DFT results

According to r2SCAN, copper substituting for Sc at the Σ3 (112)[11̄0] symmetric tilt grain boundary in L1₂ Al₃Sc (1.22 solutes per nm² of boundary) (remark: the solute changed the boundary's structure) has a minimum Cu-Al internuclear distance of 2.63 Å, a minimum Cu-Sc internuclear distance of 2.92 Å, a QTAIM (Bader) atomic charge of the Cu solute of -0.85 e and an expansion normal to the boundary relative to the clean boundary of -0.02 Å.